reaction Rh(hfac)(CO)2* + O* → Rh(CF3C(O)CC(CF3)O)(CO)2* + OH* on Rh(211) precovered with 5.6 O per nm², 1.78 nm² cell, hfac: hexafluoroacetylacetonate by rev-vdW-DF2 (remark: this method missed its lab check on clean surfaces' barriers; the layer rearranges into a higher form than its reference, and a lower one may exist) => activation barrier from the separately adsorbed reactants 2.03 eV